Computed values

compound & symmetry & system & theory & remark & result \\
\hline
MnAl2SeS3 & P1 & - & r2SCAN & - & NN Al–S separation 2.26 Å; NN Al–Se separation 2.38 Å; NN Mn–S separation 2.42 Å \\
RhPS & Pca2$_{1}$ & - & r2SCAN & - & ε$_{s}$ 18.0 \\
AgGaTeS & Cc & holes & r²SCAN + SOC & The undoped crystal's own electrons and holes change the coefficient by 10 μV/K or more up to 10¹⁸ per cm³ at 900 K, and the second set's often at heavier doping and lower temperature too. Those values hang on the gap, and on giving electrons and holes the same relaxation time. r2SCAN usually makes a gap too narrow. HSE06 gives these bands a gap of 1.58 eV & (S²σ/τ)_max at T = 300 K 13 ×10¹⁰ W/(m K² s); (S²σ/τ)_max at T = 600 K 26 ×10¹⁰ W/(m K² s); (S²σ/τ)_max at T = 900 K 34 ×10¹⁰ W/(m K² s) \\
potassium diselenide & P$\bar{6}$2m & conduction electrons & HSE06 + SOC & - & (S²σ/τ)_max at T = 300 K 28 ×10¹⁰ W/(m K² s); (S²σ/τ)_max at T = 600 K 68 ×10¹⁰ W/(m K² s); (S²σ/τ)_max at T = 900 K 100 ×10¹⁰ W/(m K² s) \\
SnCaBa & Pnma & - & r2SCAN & - & percent change in lattice parameter a per 1% change in volume 0.34; percentage b-axis strain at 1% volumetric strain 0.27; Δc/c$_{0}$ in percent at a ΔV/V$_{0}$ of 1% 0.38 \\
Ir$_{7}$Mg$_{4}$As$_{6}$ & Im$\bar{3}$m & - & r2SCAN & - & dimensionless electron–phonon coupling (EPC) strength λ 0.63; proportion of the total e-ph coupling strength λ carried by the three lowest-lying branches 16 %; superconducting transition temperature 2.5 K; anisotropic T$_{c}$ 2.4 K; Tc (McMillan) 2.8 K; superconducting transition temperature from the Allen–Dynes formula 2.8 K \\
chalcopyrite AlInAs$_{2}$ & I$\bar{4}$2d & - & r²SCAN+rVV10 & - & average linear CTE at 1000 K 5.6 ppm/K; average linear CTE at 1300 K 5.6 ppm/K \\
SnCaO$_{2}$S & P4mm & - & r2SCAN & - & root-mean-square displacement of Ca along one axis at 0 K 0.048 Å; root-mean-square displacement of Sn along one axis at 0 K 0.032 Å; root-mean-square displacement of O along one axis at 0 K 0.055 Å; root-mean-square displacement of S along one axis at 0 K 0.053 Å \\
orthorhombic distrontium silicide & - & - & r2SCAN & - & pressure dependence ∂ν$_{i}$/∂P of the highest-frequency vibration 9.4 cm-1/GPa; Grüneisen parameter of the highest-frequency mode 1.22; minimum mode Grüneisen parameter γ$_{min}$ (ω ≥ 50 cm-1) 0.2; bulk modulus 30 GPa \\
SnBaS$_{2}$ & P2$_{1}$/c & at 300 K & r²SCAN+rVV10 & - & v$_{median}$ of heat carriers along the axis of largest κ 1.3 km/s; median relaxation time of heat-carrying phonons along the highest-κ direction 8.8 ps \\
BaCaMnSe3 & Cmcm & - & r²SCAN+rVV10 and HSE06 & - & ε$_{s}$ 11.3 \\
Bi$_{2}$Sr$_{3}$Ba$_{3}$N$_{2}$ & P6$_{3}$/mmc & - & r²SCAN and r²SCAN+rVV10 & - & ε$_{s}$ 29.2 \\